Computed values

* orthorhombic O₄SiZn₂ (Imma, #74): HSE06 theoretical band gap 4.56 eV; vs expt.: O4SiZn2 (willemite, R-3): band gap = 5.4 eV